Computed values

Lu-doped wurtzite GaN with Lu on 8.33% of cation sites, stress-free, one quasi-random Ga44Lu4N48 cell, uniform polarization reversal through the layered hexagonal structure by HSE06 on r²SCAN+rVV10 geometries (remark: not checked against measurements) → ΔEsw (switching barrier) 418.7 meV per formula unit